First-principles data

Within r²SCAN+rVV10, a free-standing (011) film of 8 cation layers cut from polar orthorhombic (Pca21) Hf0.5Zr0.5O2 (polar axis c, Hf and Zr in alternate planes, at -3% biaxial strain, with 1 × (OH⁻ added on the positive face and H⁺ added on the negative face) per 35 Å² cell) (remark: not checked against measurements; the bare film is only metastable; it may have no barrier to the lower form; sensitive to the arrangement of H; only metastable) is found to have a change in ionisation energy from the bare film (from the bulk band edge, mean of both faces) of -0.45 eV.